Calculated properties

Q: What does DFT (r2SCAN) give for a (110) slab of c-Zr₃N₄ (I4̄3d, no. 220) (half a plane of Zr termination above ZrN)?
A: The vertical relaxation of surface zirconium (negative towards the centre of the slab) is -0.19 angstrom.

Q: What does DFT (r2SCAN) give for the (110) surface of C15 HfW2 (Fd-3m) (ending in half a plane of W over HfW)?
A: The vertical relaxation of surface tungsten (negative towards the centre of the slab) is -0.22 angstrom.

Q: What does DFT (r2SCAN) give for a (100) slab of B2 RuSi (half a plane of Si termination above Ru)?
A: The vertical relaxation of surface silicon (negative towards the centre of the slab) is -0.33 angstrom.

Task: estimate the DFT (r2SCAN) result for the (100) surface of Sc2CrB6 (Pbam) (ending in B over half a plane of B and Sc).
Answer: vertical relaxation of surface boron (negative towards the centre of the slab) -0.25 angstrom

Q: What does r²SCAN+rVV10 give for the (010) surface of Cs2Li3I5 (C2/m) (ending in Cs2Li3I5 over Cs2Li3I5)?
A: The vertical relaxation of surface cesium (negative towards the centre of the slab) is 0.04 angstrom.

Q: What does r²SCAN+rVV10 give for a (101̄) slab of lead sulfide Pb₆S₅ (C2/m, no. 12) (Pb₆S₅ termination above Pb₆S₅)?
A: The vertical relaxation of surface lead (negative towards the centre of the slab) is -0.20 angstrom.

Task: estimate the DFT (r2SCAN) result for a (100) slab of CsCl-type ScPt (half a plane of Pt termination above Sc).
Answer: vertical relaxation of surface platinum (negative towards the centre of the slab) -0.26 angstrom

Task: estimate the DFT (r2SCAN) result for the (001) surface of YSc3O6 (P21/m) (ending in O over ScO).
Answer: vertical relaxation of surface oxygen (negative towards the centre of the slab) -0.05 angstrom

Q: What does DFT (r2SCAN) give for the (20-1) surface of CrRh2Te4 (C2/m) (ending in Te over Rh)?
A: The vertical relaxation of surface tellurium (negative towards the centre of the slab) is -0.02 angstrom.

Task: estimate the DFT (r2SCAN) result for the (100) surface of CuAl (C2/m) (ending in Al over Cu).
Answer: vertical relaxation of surface aluminum (negative towards the centre of the slab) 0.09 angstrom

Task: estimate the r²SCAN+U+rVV10 result for a (101̄1) slab of CdI2-type CoBr₂ (half a plane of Co termination above Br).
Answer: vertical relaxation of surface cobalt (negative towards the centre of the slab) -2.05 angstrom

Q: What does DFT (r2SCAN) give for a (010) slab of Co₇Al₁₂ intermetallic (P1̄, no. 2) (half a plane of CoAl₂ termination above CoAl)?
A: The vertical relaxation of surface cobalt (negative towards the centre of the slab) is -0.03 angstrom.